r²SCAN+rVV10 gives S_i within the layer of freestanding monolayer MoS2 (2H phase) under a biaxial compressive strain of 2% (remark: the same atoms are lower as another defect; not checked against measurements) a binding energy of the free neutral atom to the sheet (positive if bound) of -4.27 eV.
hybrid DFT (HSE06) gives interstitial hydrogen within the layer of free-standing single-layer 2H-MoSe2 (remark: not checked against measurements) a binding energy of the free neutral atom to the sheet (positive if bound) of 0.97 eV.
hybrid DFT (HSE06) predicts that free-standing 2H-MoTe2 monolayer with an adsorbed Y atom (remark: not checked against measurements) has a binding energy of the free neutral atom to the sheet (positive if bound) of 1.59 eV.